Computed values

PBEsol predicts that Zr2InC (R3m) has a mean ρ_0 × λ over crystal directions of 21.77 10⁻¹⁶ Ω m², a product of resistivity and electron mean free path in the ab plane of 15.55 10⁻¹⁶ Ω m², a ρ_0 × λ (∥ c) of 108.0 10⁻¹⁶ Ω m², a Poisson's ratio (Voigt–Reuss–Hill average) of 0.228, a longitudinal wave velocity of the polycrystalline aggregate of 5.775 km/s and a v_t (polycrystal) of 3.430 km/s.
PBEsol gives Ti2TaPd (P4/mmm) a mean ρ_0 × λ over crystal directions of 8.512 10⁻¹⁶ Ω m², a product of resistivity and electron mean free path in the ab plane of 7.057 10⁻¹⁶ Ω m², a ρ_0 × λ (∥ c) of 14.48 10⁻¹⁶ Ω m² and a Poisson's ratio (Voigt–Reuss–Hill average) of 0.351.
PBEsol gives tetragonal CuY2Mg (P4/mmm, #123) a mean ρ_0 × λ over crystal directions of 14.41 10⁻¹⁶ Ω m², a product of resistivity and electron mean free path in the ab plane of 14.72 10⁻¹⁶ Ω m², a ρ_0 × λ (∥ c) of 13.81 10⁻¹⁶ Ω m², a Poisson's ratio (Voigt–Reuss–Hill average) of 0.304, a longitudinal wave velocity of the polycrystalline aggregate of 4.212 km/s and a v_t (polycrystal) of 2.237 km/s.
PBEsol predicts that tetragonal AlTi4 (I4/m, #87) (keeping the Zr4Al lattice) has a mean ρ_0 × λ over crystal directions of 18.91 10⁻¹⁶ Ω m², a product of resistivity and electron mean free path in the ab plane of 18.04 10⁻¹⁶ Ω m² and a ρ_0 × λ (∥ c) of 20.93 10⁻¹⁶ Ω m².
PBEsol gives tetragonal Au2MoMg (P4/mmm, #123) a mean ρ_0 × λ over crystal directions of 9.677 10⁻¹⁶ Ω m², a product of resistivity and electron mean free path in the ab plane of 7.768 10⁻¹⁶ Ω m², a ρ_0 × λ (∥ c) of 19.03 10⁻¹⁶ Ω m², a Poisson's ratio (Voigt–Reuss–Hill average) of 0.352, a longitudinal wave velocity of the polycrystalline aggregate of 4.076 km/s and a v_t (polycrystal) of 1.946 km/s.
PBEsol gives WNi2Au (P4/mmm) a mean ρ_0 × λ over crystal directions of 8.510 10⁻¹⁶ Ω m², a product of resistivity and electron mean free path in the ab plane of 7.764 10⁻¹⁶ Ω m², a ρ_0 × λ (∥ c) of 10.53 10⁻¹⁶ Ω m², a Poisson's ratio (Voigt–Reuss–Hill average) of 0.342, a longitudinal wave velocity of the polycrystalline aggregate of 4.681 km/s and a v_t (polycrystal) of 2.294 km/s.
PBEsol gives tetragonal Zn2IrCd (I-4m2, #119) a mean ρ_0 × λ over crystal directions of 12.71 10⁻¹⁶ Ω m², a product of resistivity and electron mean free path in the ab plane of 12.61 10⁻¹⁶ Ω m², a ρ_0 × λ (∥ c) of 12.92 10⁻¹⁶ Ω m² and a Poisson's ratio (Voigt–Reuss–Hill average) of 0.392.
PBEsol predicts that tetragonal Pt2MoW (P4/mmm, #123) has a mean ρ_0 × λ over crystal directions of 7.475 10⁻¹⁶ Ω m², a product of resistivity and electron mean free path in the ab plane of 6.779 10⁻¹⁶ Ω m², a ρ_0 × λ (∥ c) of 9.405 10⁻¹⁶ Ω m², a Poisson's ratio (Voigt–Reuss–Hill average) of 0.280, a longitudinal wave velocity of the polycrystalline aggregate of 5.331 km/s and a v_t (polycrystal) of 2.948 km/s.